Calculated properties

Task: estimate the r2SCAN+rVV10 result for the reaction O-Zr(NMe2)(OH)2* + H2O → O-Zr(OH)3* + HNMe2 (co-reactant's ligand exchange; following O-H* + Zr(NMe2)4 → O-Zr(NMe2)3* + HNMe2 and then O-Zr(NMe2)3* + H2O → O-Zr(NMe2)2(OH)* + HNMe2 and then O-Zr(NMe2)2(OH)* + H2O → O-Zr(NMe2)(OH)2* + HNMe2; the grafted Zr is bonded to one O and one OH of the surface) on (101)-oriented alpha-cristobalite SiO2 with a silanol number of 4.9 OH/nm2 (all single silanols) (simulation box cross-sectional area: 1.63 nm2).
Answer: energy of the slab's highest occupied state with respect to vacuum prior to reaction -5.46 eV, vacuum-aligned lowest empty level of the slab before the surface reaction -1.36 eV and out-of-plane dipole moment change per cell from the starting surface to the transition state (outward positive) 0.10 e Å